Computed values

r²SCAN+rVV10 run on Bi2ScS4Br (C2/m) finished: calculated least direct gap = 2.23 eV, calculated band gap with spin-orbit coupling = 1.59 eV
r2SCAN meta-GGA run on YGe (I41/amd), (001) surface, ending in Y over Ge finished: tensile surface stress averaged over directions = 1.1 N/m
r2SCAN meta-GGA run on diamond cubic silicon (Fd-3m), Zn–Sn defect pair (Zn_Si–Sn_Si) finished: transition level above valence band (0/-1) = 0.27 eV, transition level above valence band (-1/-2) = 0.72 eV
r2SCAN meta-GGA run on Y11Ni4In9 (Cmmm), (110)-oriented surface, outermost layer a half-occupied layer of Y, subsurface YIn finished: surface energy = 1.08 J/m2
r²SCAN+rVV10 run on stannite Cu2CdSiTe4 (I-42m), Cd and Cu on each other's sites, charge: 0 finished: energy to exchange two nearby atoms = 0.32 eV
r²SCAN with HSE06 band edges run on rock-salt strontium oxide, Cl replacing O, in the growth that favours it most finished: formation energy with Fermi level at valence band top (charge +1) = -2.51 eV, formation energy with Fermi level at valence band top (charge 0) = 2.27 eV
HSE06 hybrid DFT run on Ba3LaIrO6 (R-3c), (01-12)-oriented surface, outermost layer a half-occupied layer of BaLa, subsurface O, from the bulk band edges (remark: The ionisation energy lies outside the usual range, so it may be wrong) finished: electron affinity = -1.41 eV
r²SCAN with HSE06 band edges run on monoclinic ZrO2 (P21/c), C on O's site, site 4e at 0.43 0.17 0.66 (remark: further charges may be stable) finished: transition level above valence band (+4/+3) = 2.39 eV, transition level below conduction band (+4/+3) = 2.82 eV, transition level above valence band (+3/+1) = 2.96 eV, transition level below conduction band (+3/+1) = 2.25 eV, transition level above valence band (+1/-1) = 3.06 eV, transition level below conduction band (+1/-1) = 2.15 eV
r2SCAN meta-GGA run on Sr5Si2N6 (C2/c), (11-1)-oriented surface, outermost layer Sr, subsurface N finished: outer atoms move out from slab middle (Sr) = 0.05 Å
r2SCAN meta-GGA run on yttrium iridate (Fd-3m) finished: formation energy = -2.30 eV/atom
r²SCAN+rVV10 with HSE06 band edges run on C10H8CdN6S2 (Cmce), H-site vacancy, site 16g at 0.11 0.2 0.06, in equilibrium with the phases into which the crystal would decompose finished: formation energy with Fermi level at valence band top (charge +1) = 0.20 eV, formation energy with Fermi level at valence band top (charge 0) = 2.34 eV, formation energy with Fermi level at valence band top (charge -1) = 3.49 eV
HSE06 hybrid DFT run on calcium thiogallate (Fddd), H in an interstitial position finished: transition level above valence band (+1/-1) = 2.13 eV, transition level below conduction band (+1/-1) = 1.82 eV
r²SCAN with HSE06 band edges run on indium gallium zinc oxide (R3m), Ce replacing Ga, in the growth that favours it most (remark: further charges may be stable) finished: formation energy with Fermi level in mid gap = 0.74 eV
HSE06 hybrid DFT run on SrGa2(P2O7)2 (P-1), (112)-oriented surface, outermost layer a half-occupied layer of O, subsurface O, from the bulk band edges finished: electron affinity = 2.42 eV
r2SCAN meta-GGA run on Ti3VN4 (Cmmm), neutral Ti-site vacancy, site 2a at 0 0 0, Ti-rich finished: unrelaxed formation energy = 4.17 eV, change of net moment = 1 μB
r²SCAN with HSE06 band edges run on BaZn3V2O8(OH)2 (R-3m), O-site vacancy, site 18h at 0.16 0.84 0.56 (remark: further charges may be stable; By its imaginary polar vibration the perfect crystal would distort at 0 K, and these numbers are for the undistorted form) finished: zero phonon line (hole capture at charge +1) = 3.07 eV, relaxation energy (hole capture at charge +1) = 0.88 eV, mean phonon energy (hole capture at charge +1) = 78 meV, lower bound on the Huang Rhys factor (hole capture at charge +1) = 11.3, classical barrier to nonradiative capture (hole capture at charge +1) = 1.37 eV, emission peak if radiative (hole capture at charge +1) = 2.19 eV